Computed values

| crystal | symmetry | system | theory | remark | result |
|---|---|---|---|---|---|
| hydroxylated m-HfO2(-111) with 2.3 terminal OH, 2.3 bridging OH and 2.3 H2O per nm² | - | O atom (in C2H3O2; bonded to C, and to Hf of the surface) of reacted acetic acid (split into C2H3O2 (on Hf) and H (on O)), coverage 0.76 × 10¹⁴ cm⁻² | r2SCAN on r2SCAN+rVV10 geometries | other products may be lower | atoms-in-molecules (AIM) charge on O in the ground state -1.26 e; net Bader charge of the core-ionized oxygen atom, core-hole charge included -0.74 e; ΔN_Bader of the adsorbate (core-hole state minus ground state, overestimates charge transfer) 0.20 |
| beta-Si3N4 | P6_3/m, hexagonal | Si–Hf complex (Si_N–Hf_Si), charge +4, Cs symmetry, local vibrational mode: the 2nd highest of 4 found about its light atoms, mostly of atoms other than the defect's Si, in a phonon gap | PBEsol at r2SCAN's lattice | its lab check passed, but had no case like this; further local modes may be missing | harmonic wavenumber 794 cm-1 |
| P in place of one N atom 4.3 Å below the TiN(100) surface | - | - | BEEF-vdW on rescaled rev-vdW-DF2 geometries | the same calculation in rev-vdW-DF2 missed its lab check on pure metals | substitution energy (P taken from gaseous PH3 minus 3/2 H2, N returned to gaseous NH3 minus 3/2 H2) 3.16 eV |
| clean Ir(111) | - | Cl atom (in Cl2Ti; bonded to Ti) of the adsorbed product of the step TiCl3* → TiCl2* + Cl* (earlier: TiCl4 dissociates at its bond to Cl), coverage 0.98 × 10¹⁴ cm⁻² | RPBE ΔSCF on r2SCAN+rVV10 geometries | not checked against measurements; the product may have lower forms | Cl 2p3/2 binding energy shift relative to Cl bonded to Ti in gas-phase TiCl4 (work function of the adsorbate-free surface added) -2.50 eV |
| dissociative attachment process e + CuCl(NH2) → Cl⁻ + Cu(NH2) in the gas phase | - | - | CCSD(T)//ωB97X-D3(BJ) | not checked against measurements | thermodynamic energy threshold E_thr at 0 K -0.13 eV |
| the gas-phase dissociative ionization e⁻ + As(CF3)3 → As(CF3)2 + CF3⁺ + 2 e⁻ | - | - | PBE0-D3(BJ)//ωB97X-D3(BJ) | not checked against measurements | thermodynamic energy threshold E_thr at 0 K 11.55 eV |
| gas-phase reaction [Ba(OH)2]2 → 2 Ba(OH)2 | - | - | PBE0-D3(BJ) | not checked against measurements | ΔH_diss(298 K) 198.3 kJ/mol; reaction entropy at 298 K and 1 bar 154 J/(mol K) |
| alpha-quartz SiO2 | - | O–Sn complex (O_i–Sn_Si), charge +1, spin 1/2, about C1 symmetry, nucleus: O with 1 O at 1.32 Å and 1 Sn at 2.20 Å, part of the defect and with the most spin | r2SCAN on HSE06 geometries | - | oxygen-17 quadrupole coupling constant (QCC) 14.7 MHz; net spin within the atom's Voronoi cell 0.558 electrons |
| CF4 adsorbed on Cu(111) | - | - | detailed balance with unit sticking on rev-vdW-DF2 | this method missed its lab check on binding energies | log10 of the rate constant for desorption in s⁻¹ at 200 °C 13.6; log10 of the rate constant for desorption in s⁻¹ at 300 °C 13.7; log10 of the rate constant for desorption in s⁻¹ at 400 °C 13.7 |
| Rh3Ti | Pm-3m, cubic | r²SCAN geometry | PBEsol + Boltzmann transport with a constant mean free path | the same calculation in r2SCAN missed its lab check | 295 K Hall concentration (unsigned, from the mean Hall coefficient) 4.99 ×10²² cm⁻³; Hall mobility per nanometre of carrier mean free path (T = 295 K) 1.80 cm2/V·s |
| N on O's site in amorphous In-Ga-Zn oxide (In:Ga:Zn = 10:1:1) | - | at an O site originally bonded to Zn at 1.97 Å, In at 2.13 Å, Ga at 2.15 Å, In at 2.21 Å | r2SCAN | a learned potential made the glass; not checked against measurements, and a related check on crystals missed; one site in one model | reaction energy ΔE for V_O (charge +2) + ½N2 → filled site (charge -1) with EF at the conduction band minimum (negative if favourable) 2.42 eV |
| the reaction Ru(EtCp)(dmpd)* → Ru(cyclo[C(CH2CH3)CCHCHCH])(dmpd)* + H* on Ru(10-15) | - | dmpd: 2,4-dimethylpentadienyl | RPBE//rev-vdW-DF2 | this method puts whole depositions too far uphill | ΔrE for separately adsorbed species -0.80 eV |
| α-Al2O3 | - | N–C complex (N_O–C_Al), charge 0, C1 symmetry, atom: the defect's C, with 1 N and 2 O as neighbours | r2SCAN | - | highest local vibrational mode (LVM) frequency with only this atom allowed to move 1262 cm-1; ν̃_E (intermediate-stiffness axis, all other atoms fixed) 1006 cm-1; single-atom vibrational frequency in the softest direction with all other atoms frozen 732 cm-1 |
| heavily As-doped 4H-SiC (P6_3mc) with 2.08% substitution on the Si sublattice (1.0×10²¹ cm⁻³) | - | neutral dopants periodically arranged on quasi-cubic sites (4 C neighbors, symmetry 3m), undoped lattice constants from r2SCAN, SOC omitted | HSE06 on r2SCAN geometries | not checked against measurements; another form is close in energy, and other methods may prefer it | host-core-aligned shift of the valence band maximum (VBM) with doping -0.033 eV; Bloch character retained by the valence band edge 99 %; As-projected weight of the valence-band edge 0.4 %; change in CBM energy due to doping, with the host atom cores as reference -0.072 eV; spectral weight retained by the conduction band edge 99 %; proportion of the CBM wavefunction residing on As 3.7 % |
| amorphous Ta2O5 with 4.7 OH per nm² | - | MoO2Cl2 adsorbed on a full inhibitor layer of butylphosphonic acid (bound by BuPO3H2 + OH* → PC4H10O3* + H2O; 4.7 per nm²), less one molecule per cell,, 1.27 nm² cell, gas at 10 Pa | transition-state theory on HSE06-D3(BJ)//r2SCAN+rVV10 | not checked against measurements; one patch of a glass that a learned potential made; the reference layer relaxed to a lower form; the slab has a lower form; with estimated vibrations | log10 of the equilibrium site occupancy (fraction of sites) by the intact molecule at 400 °C, neglecting reactions -4.1 |
| an O vacancy holding two H in amorphous In-Ga oxide (In:Ga = 2:1) | - | mean over sites | HSE06 | a learned potential made the glass; not checked against measurements; only 4 of 8 sites gave a value | H incorporation energy per atom in the vacancy, referenced to H2 gas, charge 0 when empty and 0 when filled, Fermi level at the CBM (negative is favorable) 0.16 eV; H incorporation energy per atom in the vacancy, referenced to H2 gas, charge +2 when empty and 0 when filled, Fermi level at the CBM (negative is favorable) 0.56 eV |